Simulation summary

crystal  symmetry  case  functional  remark  result
β-Si3N4(0001) with 6.0 NH2 and 6.0 NH per nm²  -  band of the scissor of NH2 bonded to Hf and Si (one mode per cell) at the reacting site before the step N-Hf(NH2)(NEtMe)2* + NH3 → N-Hf(NH2)2(NEtMe)* + HNEtMe (earlier: Hf(NEtMe)4 binds at N-H and loses NEtMe as HNEtMe, then NH3 replaces the grafted group's NEtMe with NH2, releasing HNEtMe), 1.5 nm² cell  PBEsol  such values missed their lab check in r2SCAN+rVV10  vibrational frequency in the harmonic approximation 1508 1/cm
α-cristobalite SiO2(101) with 4.9 single silanols per nm²  -  band of the bend of OH bonded to Si (mixed with the rock of CH3 bonded to C; the higher in wavenumber of 2 such; one mode per cell) at the reacting site after the step O-HfCl3* + tBuOH → O-HfCl2(OtBu)* + HCl (earlier: HfCl4 binds at O-H and loses Cl as HCl), 1.6 nm² cell  PBEsol  such values missed their lab check in r2SCAN+rVV10; the product may have lower forms  vibrational frequency in the harmonic approximation 1061 1/cm
zinc monoselenide  -  H–vacancy defect pair (H<sub>i</sub>–V<sub>Se</sub>), charge -1, C2v symmetry, local vibrational mode: the 2nd highest of 3, a bend or wag of H across its bonds to Zn and Zn  PBEsol at r2SCAN's lattice  the cell may be too small  vibrational wavenumber in the harmonic approximation using a cell with 64 sites and a single k point 627 1/cm
otherwise H-covered Si(111)  -  band of the bend of SiH bonded to three Si (2 modes per cell) at the reacting site after the step BH3(g) → BH2* + H* (at two neighbouring top atoms (bare Si and bare Si)), 1.2 nm² cell  rev-vdW-DF2  the product may have lower forms  intensity-weighted mean harmonic frequency 606 1/cm
AlN(10-10), with one NH2 on each top Al and one H on each top N  -  band of the N-H stretch of hydrogen-bonded NH bonded to three Al (one mode per cell) at the reacting site after the step N-H* + N-Hf(NH2)3* → (N)2Hf(NH2)2* + NH3 (earlier: HfCl4 binds at N-H and loses Cl as HCl, then NH3 replaces the grafted group's Cl with NH2, releasing HCl (three times)), 0.9 nm² cell  r2SCAN+rVV10  the product may have lower forms  vibrational frequency in the harmonic approximation 3183 1/cm; harmonic frequency with H replaced by D 2325 1/cm
a-InGaZnO<sub>4</sub> terminated by OH at an areal density of 6.9 nm⁻²  -  band of the bend of OH bonded to two Zn (the lower in wavenumber of 2 such; one mode per cell) at the reacting site after the step O-HfCl3* + H2O → O-HfCl2(OH)* + HCl (earlier: HfCl4 binds at O-H and loses Cl as HCl), cell covering 1.2 square nanometres  r2SCAN+rVV10  such values missed their lab check in r2SCAN+rVV10; one small patch, and a learned potential made the glass; other bonds also changed, which the equation doesn't show; the product may have lower forms; less sure, as it couples to atoms that were held  vibrational frequency in the harmonic approximation 757 1/cm; harmonic frequency with H replaced by D 557 1/cm
Ru(0001) (clean)  -  band of the in-plane vibration of H bonded to three Ru (the lower in wavenumber of 2 such; 3 modes per cell) at the reacting site after the step SiH3* → SiH2* + H* (earlier: SiH4 dissociates at its bond to H), cell covering 1.0 square nanometres  PBEsol  such values missed their lab check in r2SCAN+rVV10; other bonds also changed, which the equation doesn't show; the product may have lower forms  intensity-weighted mean harmonic frequency 706 1/cm
amorphous Al2O3 with 7.2 OH per nm²  -  band of the O-H stretch of hydrogen-bonded OH bonded to two Al (the lower in wavenumber of 2 such; one mode per cell), 1.1 nm² cell  rev-vdW-DF2  such values missed their lab check in r2SCAN+rVV10; one small patch, and a learned potential made the glass  vibrational frequency in the harmonic approximation 3228 1/cm
hydroxylated m-HfO<sub>2</sub>(-111) with 2.3 terminal and 2.3 bridging OH groups per nm²  -  band of the antisymmetric Hf-O stretch of O bonded to three Hf and Ru (one mode per cell) at the reacting site after the step O-H* + Ru(EtCp)(dmpd) → O-Ru(EtCp)* + Hdmpd (dmpd = 2,4-dimethylpentadienyl), cell covering 1.3 square nanometres  PBEsol  such values missed their lab check in r2SCAN+rVV10; the product may have lower forms; less sure, as it couples to atoms that were held  vibrational frequency in the harmonic approximation 601 1/cm
magnesium monoxide  -  H–Na defect pair (H<sub>i</sub>–Na<sub>Mg</sub>), charge 0, Cs symmetry, local vibrational mode: the highest of 3, mainly a stretch of O-H  RPBE at r2SCAN's lattice  -  vibrational frequency in the harmonic approximation 3490 1/cm
bixbyite yttrium sesquioxide  -  O–H defect pair (O<sub>i</sub>–H<sub>i</sub>), charge -1, C1 symmetry, local vibrational mode: the highest of 5, mainly a stretch of O-H  PBEsol at r2SCAN's lattice  rough, as the stretch pulls hard on its neighbours  vibrational frequency in the harmonic approximation 2331 1/cm
germanium  -  O–Si defect pair (O<sub>i</sub>–Si<sub>Ge</sub>), at the measured lattice, charge 0, Cs symmetry, local vibrational mode: the 3rd highest of 4, mainly a stretch of Ge-Si  PBEsol  -  vibrational wavenumber in the harmonic approximation using a cell with 64 sites and a single k point 404 1/cm
Mo(110) (clean)  -  band of the N-H stretch of NH bonded to C and two Mo (one mode per cell) at the reacting site after the step aniline → NHPh* + H* (aniline dissociates at a bond to H), cell covering 1.1 square nanometres  r2SCAN+rVV10  such values missed their lab check in r2SCAN+rVV10; the product may have lower forms  vibrational frequency in the harmonic approximation 3398 1/cm; Morse-estimated fundamental ν<sub>01</sub> 3221 1/cm; harmonic frequency with H replaced by D 2485 1/cm
C  Fd-3m  interstitial C next to interstitial H, charge 0, Cs symmetry, local vibrational mode: the 3rd highest of 7, a bend or wag of H across its bond to C  PBEsol at r2SCAN's lattice  -  vibrational frequency in the harmonic approximation 1754 1/cm
cubic boron monoarsenide  -  interstitial H atom (H<sub>i</sub>), charge -1, C3v symmetry, local vibrational mode: the highest of 4, mainly a stretch of B-H  PBEsol at r2SCAN's lattice  -  vibrational wavenumber in the harmonic approximation using a cell with 64 sites and a single k point 2171 1/cm
2H-tungsten(IV) sulfide  -  vacancy–C defect pair (V<sub>S</sub>–C<sub>S</sub>), 2H polytype, at the measured lattice, charge 0, C3v symmetry, local vibrational mode: the highest of 2, 2-fold degenerate  RPBE  -  vibrational frequency in the harmonic approximation 763 1/cm